First-principles data

According to B3PW91, W<sub>2</sub>Mo<sub>2</sub>Se<sub>3</sub>Te<sub>5</sub> (space group Cm) (P = 8 GPa) has a computed VBM–CBM gap of 1.3 eV.